First-principles data

AgCCoLa2 (space group P4/mmm) / r2SCAN / imaginary part of the dielectric constant due to interband transitions at 3 eV: 8.6 / imaginary part of the dielectric constant due to interband transitions at 5 eV: 5.7
Al2IrLa (space group Cmcm) / r2SCAN / imaginary part of the dielectric constant due to interband transitions at 0.5 eV: 55 / imaginary part of the dielectric constant due to interband transitions at 0.75 eV: 38 / imaginary part of the dielectric constant due to interband transitions at 1 eV: 29 / imaginary part of the dielectric constant due to interband transitions at 1.25 eV: 25 / imaginary part of the dielectric constant due to interband transitions at 1.5 eV: 23 / imaginary part of the dielectric constant due to interband transitions at 2 eV: 16
Au5Ba6Pt (space group Cmmm) / r2SCAN / imaginary part of the dielectric constant due to interband transitions at 0.5 eV: 7.2 / imaginary part of the dielectric constant due to interband transitions at 0.75 eV: 2.2 / imaginary part of the dielectric constant due to interband transitions at 1 eV: 4.0 / imaginary part of the dielectric constant due to interband transitions at 1.25 eV: 4.8 / imaginary part of the dielectric constant due to interband transitions at 1.5 eV: 5.4 / imaginary part of the dielectric constant due to interband transitions at 2 eV: 5.6
In2Rh3Zr2 (space group R-3m) / r2SCAN / imaginary part of the dielectric constant due to interband transitions at 3 eV: 14 / imaginary part of the dielectric constant due to interband transitions at 5 eV: 12
CdPd2Sc (space group Fm-3m) / r2SCAN / imaginary part of the dielectric constant due to interband transitions at 0.5 eV: 41 / imaginary part of the dielectric constant due to interband transitions at 0.75 eV: 20 / imaginary part of the dielectric constant due to interband transitions at 1 eV: 7.7 / imaginary part of the dielectric constant due to interband transitions at 1.25 eV: 4.1 / imaginary part of the dielectric constant due to interband transitions at 1.5 eV: 2.9 / imaginary part of the dielectric constant due to interband transitions at 2 eV: 7.0
Ge2IrRh (space group P21/m) / r2SCAN / imaginary part of the dielectric constant due to interband transitions at 0.5 eV: 21 / imaginary part of the dielectric constant due to interband transitions at 0.75 eV: 12 / imaginary part of the dielectric constant due to interband transitions at 1 eV: 9.9 / imaginary part of the dielectric constant due to interband transitions at 1.25 eV: 10 / imaginary part of the dielectric constant due to interband transitions at 1.5 eV: 12 / imaginary part of the dielectric constant due to interband transitions at 2 eV: 15
Al5CuPd4 (space group P4/mmm) / r2SCAN / imaginary part of the dielectric constant due to interband transitions at 3 eV: 11 / imaginary part of the dielectric constant due to interband transitions at 5 eV: 5.2
Ru4Sb12Y (space group Im-3) / r2SCAN / imaginary part of the dielectric constant due to interband transitions at 0.5 eV: 10 / imaginary part of the dielectric constant due to interband transitions at 0.75 eV: 3.7 / imaginary part of the dielectric constant due to interband transitions at 1 eV: 15 / imaginary part of the dielectric constant due to interband transitions at 1.25 eV: 20 / imaginary part of the dielectric constant due to interband transitions at 1.5 eV: 17 / imaginary part of the dielectric constant due to interband transitions at 2 eV: 18